{"compound": "TiMoS3Se", "space_group": "P3m1", "system": "on the lattice of WMoS3Se", "method": "PBE+D3(BJ)", "average DOS within approximately ±0.2 eV of the Fermi level [states/eV per atom]": 0.270}
{"compound": "Al1 Ga1 Sb2", "space_group": "P3m1", "method": "PET-OMat-S (machine-learned potential)", "volume per atom [Å3/atom]": 30.1}